First-principles data

compound & space group & case & functional & remark & result \\
\hline
GaIrFeHf & No. 216 & - & DFT-PBEsol & - & volume per atom 14 Å³ per atom \\
ZnCaLi$_{2}$Rb$_{2}$Se$_{4}$ & No. 21 & [010], [001] shear strain component = +1.12% & DFT-PBEsol & - & strain-induced change in total energy 0.063 meV atom⁻¹; shear stress 0.068 GPa \\
lead diselenide & No. 205 & +2.4% biaxial strain parallel to (111), zero out-of-plane strain & DFT (LDA) & without LO-TO splitting & highest phonon wavenumber at q = 0 (without LO–TO splitting) 260 cm⁻¹ \\
CuSrLiF$_{6}$ & No. 149 & - & mBEEF & - & volume per atom 13 Å³ per atom \\
Mo$_{2}$NbTa$_{3}$ & No. 123 & - & PBEsol+DMFT & - & maximum PM-phase persistent d-shell moment 0.139 μB; largest equal-time local magnetic moment of any d shell 1.740 μB; effective mass enhancement 1.066 \\
AlSc$_{4}$C$_{2}$Sb & No. 187 & - & DFT-r2SCAN & - & mean density of states in a window of roughly ±0.2 eV centred on E$_{F}$ 0.328 states/eV per atom \\
Al$_{2}$ZnPt$_{5}$ & No. 65 & - & DFT-r2SCAN & - & volume per atom 14 Å³ per atom \\
CoSb2-type iridium pernitride & - & uniaxial [100] strain of +1.5%, laterally clamped & DFT-HSE06 & without LO-TO splitting & highest phonon wavenumber at q = 0 (without LO–TO splitting) 948 cm⁻¹ \\
MgCa$_{2}$NAs & No. 123 & - & PET-OMAD-S (machine-learned potential) & - & elastic constant C$_{44}$ 65.22 GPa; ν$_{H}$ 0.182; polycrystalline P-wave velocity 6.664 km s⁻¹; transverse acoustic velocity v$_{T}$ in polycrystalline form 4.155 km s⁻¹; Debye temperature from elastic constants 512.3 K \\
NiAs-type PtSn & P63/mmc & - & SOGGA & - & mean density of states in a window of roughly ±0.2 eV centred on E$_{F}$ 0.356 states/eV per atom; Fermi velocity averaged over the Fermi surface 9.874 10⁵ m/s \\
Al$_{2}$Ga$_{2}$PSb$_{2}$As & No. 5 & - & SCAN & - & theoretical minimum vertical band gap 1.145 eV \\
Au$_{2}$CaGeS$_{4}$ & No. 23 & - & DD-r2SCANH & - & theoretical band-gap energy 2.4 eV \\